When the junction between CdTe and Mg$_{0.75}$Zn$_{0.25}$Te, pseudomorphic on CdTe(001) is calculated with HSE06 with spin–orbit coupling, the band offset CBM(second layer) − CBM(first layer) is 0.771 eV, the band offset VBM(first layer) − VBM(second layer) is 0.433 eV, the calculated E$_{g}$(first layer) is 1.27 eV and the calculated E$_{g}$(second layer) is 2.47 eV.
When the junction between Ga0.625In0.375As and Al0.625In0.375As, pseudomorphic on Ga0.625In0.375As(001) is calculated with HSE06 with spin–orbit coupling, the band offset CBM(second layer) − CBM(first layer) is 0.664 eV, the band offset VBM(first layer) − VBM(second layer) is 0.324 eV, the calculated E$_{g}$(first layer) is 0.743 eV and the calculated E$_{g}$(second layer) is 1.73 eV.